Crystal	Case	Theory	Remark	Result
amorphous Al₂O₃ surface at a coverage of 7.2 OH per nm²	F atom (in HF, which has no bond to the surface; bonded to H; donating an H bond to O) of reacted SF4 (split into F2OS (with O from the slab, with no bond to the surface), HF (with H from the slab, with no bond to the surface) and F (on Al)), coverage 0.90 × 10¹⁴ cm⁻²	r2SCAN+rVV10	one small patch, and a learned potential made the glass; the surface is metastable, as it has a lower form; other products may be lower	d_F-H 0.97 angstrom; H···O hydrogen-bond length (as donor) 1.53 angstrom; vertical offset Δz from the highest non-H atom of the pre-adsorption surface -0.1 angstrom
Ru(0001) surface with a 1/4 ML p(2×2) oxygen adlayer in hcp hollow sites	F atom (bonded to H, and to Ru of the surface; donating an H bond to O) of intact adsorbed HF, coverage 0.99 × 10¹⁴ cm⁻²	r2SCAN+rVV10	-	d_F-H 0.95 angstrom; bond length between adsorbate F and surface Ru 2.40 angstrom; H···O hydrogen-bond length (as donor) 1.83 angstrom; vertical offset Δz from the highest non-H atom of the pre-adsorption surface 1.1 angstrom
amorphous Si₃N₄ with areal densities of 4.3 × 10¹⁴ NH₂/cm² and 4.3 × 10¹⁴ NH/cm²	F atom (in HF, which has no bond to the surface; bonded to H; accepting an H bond from N, donating an H bond to F) of reacted NF3 (split into N2 (with N from the slab, with no bond to the surface), 2 × F (on Si) and HF (with H from the slab, with no bond to the surface)), coverage 0.86 × 10¹⁴ cm⁻²	r2SCAN+rVV10	one small patch, and a learned potential made the glass; the surface is metastable, as it has a lower form; other products may be lower	d_F-H 0.96 angstrom; accepted H-bond length (H···acceptor, N donor) 2.12 angstrom; H···F hydrogen-bond length (as donor) 1.48 angstrom; vertical offset Δz from the highest non-H atom of the pre-adsorption surface -0.3 angstrom